compound, space group, system, theory, result
theta-Al2O3, C2/m, -0.8% uniaxial strain along [010], rigid-ion Morse (force field), "energy relative to the unstrained cell 0.562 meV/atom; uniaxial stress, positive in tension -2.542 GPa"
Sc3InAl2N6 (scandium indium aluminum nitride), "P4mm, No. 99", ε_biax = +1.6% in the (001) plane, DFT-PBE, "energy relative to the unstrained cell 5.601 meV/atom; mean in-plane stress, positive in tension 4.949 GPa"